Computed values

compound & system & functional & remark & result \\
\hline
free-standing (001) slab of polar orthorhombic (Pca21) ZrO$_{2}$ with 6 cation layers & polar c axis, 1 O replaced by N on the positive surface and as many H⁺ adsorbed on the negative surface per 27 Å² cell & LDA on r2SCAN+rVV10 geometries & not checked against measurements; rough, as the bare film leaves this phase & energy of reaction of NH$_{3}$ with the clean slab to give surface charges and H$_{2}$O, per charge pair (negative if downhill) 1.385 eV \\
unsupported (100) nanosheet comprising 8 cationic layers of t-HfO$_{2}$ (P42/nmc) & indexed with a = 3.6 Å, b = 3.6 Å, c = 5.2 Å, coverage of 1 H$_{2}$O per 37 Å² on each surface & r2SCAN on r2SCAN+rVV10 geometries & the same calculation in r2SCAN+rVV10 missed its lab check; it may have no barrier to the lower form; rough, as the bare film leaves this phase; only metastable & ΔE per adsorbed H$_{2}$O with respect to the clean film (negative when adsorption is favored) -1.421 eV \\
free-standing (101) slab of polar orthorhombic (Pca21) Hf$_{0.5}$Zr$_{0.5}$O$_{2}$ with 8 cation layers & polar axis c, Hf and Zr in alternate planes, at -1.5% biaxial strain, with 1 × (OH⁻ added on the positive face and H⁺ added on the negative face) per 36 Å² cell & LDA on r2SCAN+rVV10 geometries & not checked against measurements; rough, as the bare film leaves this phase & total-energy change per pair of compensating surface charges, relative to the bare film, with H$_{2}$O consumed (negative if favored) -3.664 eV \\